Computed values

When Sm2CaS2F4 (I4/mmm) is calculated with DFT-PBE, the crystallographic density Dx is 5.44 g/cm3 and the energy relative to competing phases is -2 meV/atom. When KSrSb (P63/mmc) is calculated with r2SCAN+rVV10, the crystallographic density Dx is 3.97 g/cm3, the energy relative to competing phases is -55 meV/atom and the cohesive energy is 2.88 eV per atom. When CoRh2Se4 (Cm) is calculated with r2SCAN+rVV10, the crystallographic density Dx is 7.68 g/cm3, the energy relative to competing phases is 48 meV/atom, the cohesive energy is 4.34 eV per atom and the N(EF) is 0.04 per eV per atom. When LiNbVF6 (P42nm) is calculated with r2SCAN+U, the crystallographic density Dx is 4.02 g/cm3 and the energy relative to competing phases is 86 meV/atom. When Cs3LiPb4 (Cmcm) is calculated with DFT-r2SCAN, the crystallographic density Dx is 5.94 g/cm3, the energy relative to competing phases is -19 meV/atom and the cohesive energy is 2.27 eV per atom. We ran DFT-PBE on Ir3La (R-3m) and found that its crystallographic density Dx is 15.79 g/cm3, its energy relative to competing phases is 10 meV/atom, its cohesive energy is 7.08 eV per atom and its N(EF) is 0.93 per eV per atom. We ran DFT-PBE on anatase TiO2 (I41/amd) and found that its crystallographic density Dx is 3.79 g/cm3, its energy relative to competing phases is 6 meV/atom and its cohesive energy is 6.89 eV per atom. Experimentally, it has a density of 3.9 g/cm³ (anatase, specific gravity) and a cohesive energy of 6.5625 eV per atom (anatase, 0 K). When MnF4 (C2) is calculated with r2SCAN+U, the crystallographic density Dx is 3.84 g/cm3 and the energy relative to competing phases is 8 meV/atom. We ran r2SCAN+rVV10 on Rb5Sc3Mo2S10 (C2/m) and found that its crystallographic density Dx is 3.85 g/cm3, its energy relative to competing phases is 48 meV/atom and its cohesive energy is 4.58 eV per atom. When SnPdTh (F-43m) is calculated with DFT-r2SCAN, the crystallographic density Dx is 9.75 g/cm3, the energy relative to competing phases is -116 meV/atom and the cohesive energy is 5.39 eV per atom. When Cr2OSe2 (I4/mmm) is calculated with r2SCAN+rVV10, the crystallographic density Dx is 5.20 g/cm3 and the cohesive energy is 4.42 eV per atom. We ran r2SCAN+rVV10 on CdLiCsTe2 (P42/mmc) and found that its crystallographic density Dx is 5.06 g/cm3 and its cohesive energy is 2.81 eV per atom. When orthorhombic gadolinium scandate is calculated with DFT-r2SCAN, the crystallographic density Dx is 6.64 g/cm3, the energy relative to competing phases is -6 meV/atom and the cohesive energy is 7.11 eV per atom. When it is measured, the density is 6.638 g/cm³ (perovskite, from unit-cell volume). When BaRbI3 (Pnma) is calculated with DFT-r2SCAN, the crystallographic density Dx is 4.27 g/cm3, the energy relative to competing phases is 14 meV/atom and the cohesive energy is 3.26 eV per atom. When γ-magnesium hydride is calculated with DFT-r2SCAN, the crystallographic density Dx is 1.47 g/cm3, the energy relative to competing phases is -263 meV/atom and the cohesive energy is 2.39 eV per atom. Experiment gives MgH2 (P42/mnm) a density of 1.45 g/cm³ and a cohesive energy of 658.3 kJ/mol (298.15 K, atomisation enthalpy at 298 K). We ran r2SCAN+rVV10 on MoRbS2 (C2/c) and found that its crystallographic density Dx is 3.78 g/cm3, its cohesive energy is 4.20 eV per atom and its N(EF) is 0.548 per eV per atom. When SCl3 (P-1) is calculated with r2SCAN+D4, the crystallographic density Dx is 2.11 g/cm3 and the energy relative to competing phases is 83 meV/atom. We ran DFT-r2SCAN on Ta3B4 (Immm) and found that its crystallographic density Dx is 13.49 g/cm3, its energy relative to competing phases is 0 meV/atom, its cohesive energy is 7.77 eV per atom and its N(EF) is 0.24 per eV per atom. In experiments on it, the density is 13.6 g/cm³ (Nb3B4 type, X-ray). When lutetium(III) selenide (Lu2Se3) (Pnma) is calculated with r2SCAN+rVV10, the crystallographic density Dx is 8.02 g/cm3, the energy relative to competing phases is 49 meV/atom and the cohesive energy is 5.50 eV per atom. We ran r2SCAN+rVV10 on Zr2IBr3 (Pm) and found that its crystallographic density Dx is 5.51 g/cm3, its energy relative to competing phases is 26 meV/atom and its cohesive energy is 4.35 eV per atom. We ran r2SCAN+D4 on NH2TeF5 (P21) and found that its crystallographic density Dx is 3.64 g/cm3 and its energy relative to competing phases is 206 meV/atom. When Mn3Cu2Te4 (I-42m) is calculated with r2SCAN+rVV10, the crystallographic density Dx is 5.77 g/cm3, the energy relative to competing phases is 142 meV/atom and the cohesive energy is 3.44 eV per atom. We ran DFT-r2SCAN on LaK3F6 (P-3m1) and found that its crystallographic density Dx is 3.33 g/cm3, its energy relative to competing phases is 71 meV/atom and its cohesive energy is 4.69 eV per atom. We ran DFT-r2SCAN on CaBePH (P3m1) and found that its crystallographic density Dx is 2.49 g/cm3, its energy relative to competing phases is -94 meV/atom and its cohesive energy is 3.79 eV per atom. When TiFeLiO4 (Imma) is calculated with r2SCAN+U, the crystallographic density Dx is 3.91 g/cm3 and the energy relative to competing phases is 39 meV/atom. We ran DFT-r2SCAN on Ga8NiHf2 (P4/mmm) and found that its crystallographic density Dx is 9.07 g/cm3, its energy relative to competing phases is 30 meV/atom, its cohesive energy is 4.01 eV per atom and its N(EF) is 0.28 per eV per atom. We ran DFT-r2SCAN on OsCrSr2O5 (I4mm) and found that its crystallographic density Dx is 7.00 g/cm3, its energy relative to competing phases is 260 meV/atom, its cohesive energy is 5.45 eV per atom and its N(EF) is 0.02 per eV per atom. We ran DFT-PBE on Nb4TaSi3 (I4/mcm) and found that its crystallographic density Dx is 8.16 g/cm3, its energy relative to competing phases is -9 meV/atom, its cohesive energy is 6.90 eV per atom and its N(EF) is 0.40 per eV per atom. When InCrBr3 (C2/c) is calculated with r2SCAN+rVV10, the crystallographic density Dx is 4.65 g/cm3, the energy relative to competing phases is 22 meV/atom and the cohesive energy is 3.03 eV per atom. When GaY3Ge (Pmc21) is calculated with DFT-r2SCAN, the crystallographic density Dx is 5.45 g/cm3, the energy relative to competing phases is 34 meV/atom, the cohesive energy is 4.60 eV per atom and the N(EF) is 0.25 per eV per atom. We ran DFT-r2SCAN on silicon mononitride (SiN) (P-3m1) and found that its crystallographic density Dx is 2.77 g/cm3, its energy relative to competing phases is 320 meV/atom and its cohesive energy is 5.53 eV per atom. Measurements on SiN (phase not stated) find a density of 3.17 g/cm³ (silicocyanogen, (Si2N2)x). When PdBaGe3 (I4mm) is calculated with DFT-PBE, the crystallographic density Dx is 6.89 g/cm3, the energy relative to competing phases is -72 meV/atom, the cohesive energy is 3.94 eV per atom and the N(EF) is 0.37 per eV per atom.